DFT results

Q: What does DFT-r2SCAN give for YSn₄ [I4/m]?
A: The crystallographic density Dx is 7.20 g/cc, the formation energy with respect to competing phases is 119 meV atom⁻¹, the E_coh is 3.70 eV/atom and the DOS at EF is 0.43 per eV per atom.

Q: What does DFT-r2SCAN give for Ta10Nb5HgBi2 [P4/mmm]?
A: The heat of formation is 0.00 eV/atom.

Task: estimate the DFT-PBEsol result for KSc₃O₄ [R3̄m].
Answer: heat of formation -2.94 eV/atom

Task: estimate the r2SCAN+rVV10 result for the Agᵢ defect in In₂Se₂S [I4₁/amd] (remark: may include the filling of a band).
Answer: single-atom silver binding energy in the host 0.13 eV

Task: estimate the RPBE result for the (111̄) surface of Bi₅NiPd₁₀Te₇ [Cm].
Answer: E_ads(O) from RPBE 1.67 eV, ΔE_OH* (RPBE) 0.63 eV and RPBE adsorption energy difference ΔE_O − ΔE_OH 1.04 eV

Task: estimate the DFT-r2SCAN result for Ti₄NiCd₂ [I4/mmm].
Answer: crystallographic density Dx 6.62 g/cc, formation energy with respect to competing phases 10 meV atom⁻¹, E_coh 3.81 eV/atom and DOS at EF 0.40 per eV per atom

Task: estimate the DFT-PBEsol result for the (102) surface of HfCu [P4/nmm].
Answer: γ_surf 2.01 J/m²

Task: estimate the DFT-HSE06 result for LiVO₂(OH)₂ [C2].
Answer: calculated E_gap 4.73 eV

Q: What does r2SCAN+rVV10 give for Ba₆In₂O [C2/m] (remark: the magnetic order is undecided)?
A: The largest atom-resolved magnetic moment is 0.03 μB, the net magnetization is 0.03 T and the absolute value of the spin polarization at EF is 4 %.

Q: What does DFT-r2SCAN give for LiBeSb [P4/nmm]?
A: The modulus of rigidity is 22 GPa and the Young modulus is 56 GPa.

Task: estimate the the study of doping limits (r2SCAN, against HSE06's band edges) result for Sn₂GeO₆ [P321].
Answer: upper limit of the Fermi level under n-type doping, measured down from the CBM -2.04 eV and E_pin(p-type) − E_VBM 1.40 eV

Q: What does HSE06, as a correction to r2SCAN+rVV10 give for the (0001) surface of CaBi₂O₆ [P3̄1m]?
A: The HSE06 ionisation potential (IP) is 7.26 eV and the HSE06 electron affinity of the most stable surface is 4.60 eV.